Simulation summary

According to harmonic transition-state theory on optB88-vdW//rev-vdW-DF2, the reaction Mo(cyclo[CCHCHCHCHCH])* → Mo* + cyclo[CCHCHCHCHCH]* on Mo(111) (remark: the same calculation in rev-vdW-DF2 missed its lab check on barriers; no saddle was found on the path) has a log10 of the forward rate constant in s⁻¹ at 200 °C of 2.7, a log10 of the forward rate constant in s⁻¹ at 300 °C of 4.8, a log10 of the forward rate constant in s⁻¹ at 400 °C of 6.3 and a log10 k$_{b}$ (s⁻¹ per site, unit coverages) at 300 °C of 10.0.
At the harmonic transition-state theory on RPBE//rev-vdW-DF2 level, the surface reaction between RuCl4* and AlH2* giving AlH2Cl* and RuCl3* on ruthenium (0001) (remark: further bonds break past the saddle) shows a log10 of the forward rate coefficient in s⁻¹ per surface site at 200 °C, for unit coverages of the reactants of 7.9, a log10 of the forward rate coefficient in s⁻¹ per surface site at 300 °C, for unit coverages of the reactants of 8.8, a log10 of the forward rate coefficient in s⁻¹ per surface site at 400 °C, for unit coverages of the reactants of 9.5 and a log10 k$_{b}$ (s⁻¹ per site, unit coverages) at 300 °C of 0.8.
At the harmonic transition-state theory on r²SCAN+rVV10//rev-vdW-DF2 level, scission of surface-bound CH$_{3}$N(C)CH into surface-bound CH$_{3}$NCH and a carbon adatom on Rh(111) (remark: the same calculation in rev-vdW-DF2 missed its lab check on barriers; the slab's lower magnetic state isn't used) shows a log10 of the forward rate constant in s⁻¹ at 200 °C of 5.6, a log10 of the forward rate constant in s⁻¹ at 300 °C of 6.9, a log10 of the forward rate constant in s⁻¹ at 400 °C of 7.8 and a log10 k$_{b}$ (s⁻¹ per site, unit coverages) at 300 °C of 0.4.